{"formula": "ZnNi3Ca2Ge4", "sg": "#115", "xc": "r²SCAN", "CIE L*": 77, "a* (CIELAB colour)": 2, "CIELAB b*": 16, "chroma in the CIE L*a*b* colour space": 16}
{"formula": "Al9Rh2La", "sg": "#141", "xc": "r²SCAN", "Al 3p electron count per atom (filled states)": 2.1, "barycentre of the filled part of the Al 3p band referenced to the Fermi energy [eV]": -4.21}
{"formula": "KNbO3", "sg": "P4mm", "xc": "r²SCAN", "dE_g/dP [meV/GPa]": 6.6, "calculated hydrostatic deformation potential of the gap (dE_g/dlnV) [eV]": -0.79, "modulus of hydrostatic compression [GPa]": 120, "lab value": "KNbO3 (orthorhombic, Amm2): bulk modulus = 143 GPa (300 K, isothermal, Murnaghan fit up to 12 GPa, X-ray diffraction under pressure)"}
{"formula": "Tl2FeCl4", "sg": "P21", "xc": "r2SCAN+U+rVV10", "Vzz at the Fe nucleus [×10²¹ V/m²]": 18.9, "electric field gradient asymmetry η at the iron nucleus": 0.14}
{"formula": "TlSn2Cl5", "sg": "I4/mcm", "xc": "r2SCAN+rVV10", "energy above the ground-state hull [meV atom⁻¹]": 0.0, "crystal binding energy relative to isolated atoms [eV atom⁻¹]": 3.22, "volumetric mass density [g/cm3]": 4.73, "spin-orbit-corrected formation energy per atom [eV atom⁻¹]": -1.208}
{"formula": "SnNaCs2Sb2", "sg": "#72", "xc": "r2SCAN+rVV10", "wavelength of the reflectance dip [nm]": 620, "dip reflectance [%]": 28}
{"formula": "Ga6PdSr", "sg": "#123", "xc": "r²SCAN", "incompressibility [GPa]": 72}
{"formula": "PtPd6Mg", "sg": "#123", "xc": "r²SCAN", "Pd–Pd nearest-neighbor distance [Å]": 2.74, "distance between the nearest magnesium and palladium atoms [Å]": 2.75, "distance between the nearest palladium and platinum atoms [Å]": 2.75}
{"formula": "MgZr3Zn2", "sg": "P4/mmm", "xc": "r²SCAN", "resistivity × MFP, worst axis [×10⁻¹⁶ Ω m²]": 45.9}
{"formula": "Ta3InB2", "sg": "P63/mmc", "xc": "r²SCAN", "distance between the nearest tantalum and boron atoms [Å]": 2.20, "distance between the nearest tantalum and indium atoms [Å]": 3.03}
{"formula": "K2Ca2WO6", "sg": "C2/m", "xc": "HSE", "calculated minimum direct band gap [eV]": 4.94, "calculated electronic band gap Eg with SOC included [eV]": 4.88, "calculated smallest direct gap including spin–orbit coupling (SOC) [eV]": 4.88}
{"formula": "Mn8La21Si7C12", "sg": "#225", "xc": "r2SCAN + spin-orbit coupling", "orbital contribution to the Mn magnetic moment with spins oriented along the a axis [μ_B]": 0.003}
{"formula": "Pa2CePbO8", "sg": "#119", "xc": "r2SCAN shifted to the HSE06 gap", "calculated E_onset − Eg [eV]": 0.25, "direct optical absorption onset E_onset at 10 μm⁻¹ [eV]": 3.29, "589 nm absorption coefficient due to k-conserving transitions [per μm]": 5.2, "photovoltaic efficiency limit of a 0.5 μm film from direct optical transitions [%]": 25.2}
{"formula": "RhTeI", "sg": "P21/m", "xc": "r2SCAN+rVV10", "electron effective mass m* [m_e]": 0.38}
{"formula": "Co9YSi4", "sg": "#140", "xc": "r²SCAN", "average volume per atom [Å^3/atom]": 12.1}
{"formula": "Rh3NpH", "sg": "#221", "xc": "r²SCAN", "Np 6d electron count per atom (filled states)": 2.7, "barycentre of the filled part of the Np 6d band referenced to the Fermi energy [eV]": -3.18, "Np 5f electron count per atom (filled states)": 3.9, "barycentre of the filled part of the Np 5f band referenced to the Fermi energy [eV]": -1.07, "Rh 4d electron count per atom (filled states)": 8.2, "barycentre of the filled part of the Rh 4d band referenced to the Fermi energy [eV]": -2.66}